Computed values

With ωB97M-V//ωB97X-D3(BJ), we obtain for gaseous Hf(SiH3)Cl3 (name: trichloro(silyl)hafnium) a Hf 5d weight in the excess-electron MO of the relaxed anion of 68 %, a Hf 6s weight in the excess-electron MO of the relaxed anion of 8 %, a Cl 3p weight in the excess-electron MO of the relaxed anion of 8 %, an excess-electron MO fraction outside the free atoms' occupied AO shells (optimized anion) of 11 % and a r_rms of the extra electron's orbital in the relaxed anion of 1.8 angstrom.
Calculations on gaseous Hf(NMe2)2(OMe) (name: bis(dimethylamido)(methoxo)hafnium) with ωB97M-V//ωB97X-D3(BJ) yield a Hf 5d weight in the excess-electron MO of the relaxed anion of 43 %, a Hf 6s weight in the excess-electron MO of the relaxed anion of 42 %, an excess-electron MO fraction outside the free atoms' occupied AO shells (optimized anion) of 8 % and a r_rms of the extra electron's orbital in the relaxed anion of 2.5 angstrom.
Calculations on gaseous HfCp2(OH)2 (name: bis(cyclopentadienyl)dihydroxohafnium) with ωB97M-V//ωB97X-D3(BJ) (remark: more diffuse functions might bind the anion more; the ion is at best metastable) yield a Hf 5d weight in the excess-electron MO of the relaxed anion of 51 %, a C 2p weight in the excess-electron MO of the relaxed anion of 31 %, an excess-electron MO fraction outside the free atoms' occupied AO shells (optimized anion) of 8 % and a r_rms of the extra electron's orbital in the relaxed anion of 2.1 angstrom.
With ωB97M-V//ωB97X-D3(BJ), we obtain for gaseous HfCp (name: (cyclopentadienyl)hafnium) (remark: more diffuse functions might bind the anion more) a Hf 5d weight in the excess-electron MO of the relaxed anion of 80 %, a C 2p weight in the excess-electron MO of the relaxed anion of 16 %, an excess-electron MO fraction outside the free atoms' occupied AO shells (optimized anion) of 4 % and a r_rms of the extra electron's orbital in the relaxed anion of 1.8 angstrom.
With ωB97M-V//ωB97X-D3(BJ), we obtain for gaseous HfMeCl3 (name: trichloro(methyl)hafnium) a Hf 5d weight in the excess-electron MO of the relaxed anion of 64 %, a Hf 6s weight in the excess-electron MO of the relaxed anion of 19 %, a Cl 3p weight in the excess-electron MO of the relaxed anion of 7 %, an excess-electron MO fraction outside the free atoms' occupied AO shells (optimized anion) of 9 % and a r_rms of the extra electron's orbital in the relaxed anion of 1.8 angstrom.
With ωB97M-V//ωB97X-D3(BJ), we obtain for gaseous HfCl3(NC4H8) (name: trichloro(pyrrolidino)hafnium) a Hf 5d weight in the excess-electron MO of the relaxed anion of 63 %, a Hf 6s weight in the excess-electron MO of the relaxed anion of 18 %, a Cl 3p weight in the excess-electron MO of the relaxed anion of 8 %, an excess-electron MO fraction outside the free atoms' occupied AO shells (optimized anion) of 9 % and a r_rms of the extra electron's orbital in the relaxed anion of 1.8 angstrom.